[r2SCAN] O vacancy near the interface of ZrO2/SiO2 on the Si(001) substrate, second SiO2/ZrO2 interface (3), 0.8 Å into the amorphous SiO2, mixed site with 1 Si and 2 Zr bonds (remark: one site in one model; a nearby site is lower; a lower state of another sort isn't counted; not converged with the cell's size; the same calculation in HSE06 missed its lab check): effective correlation energy U_eff at charge state +1 = -0.09 eV